Calculated properties

harmonic transition-state theory on r2SCAN+rVV10//rev-vdW-DF2 predicts that the reaction Ir(cod)(Cp)* → Ir(cyclo[CCH2CH2CHCHCH2CH2CH])(Cp)* + H* on Ir(111) precovered with 7.4 O per nm² (1.61 nm² cell, cod: 1,5-cyclooctadiene) (remark: the same calculation in rev-vdW-DF2 missed its lab check on clean surfaces' barriers; the barrier may be too high, as the path starts above the reactants' lowest state; any barrier to entering the layer is left out; may be too fast, as any rise to the separated fragments isn't counted) has a log10 of the reaction probability per collision from the gas (300 °C, if the layer doesn't block it) of -0.1.

r2SCAN gives diffusion of the interstitial C along the Σ7 (321)[-111] symmetric tilt grain boundary in CsCl-type RuAl (remark: not checked against measurements) a segregation energy from the same defect in bulk RuAl (negative if bound) of -1.17 eV.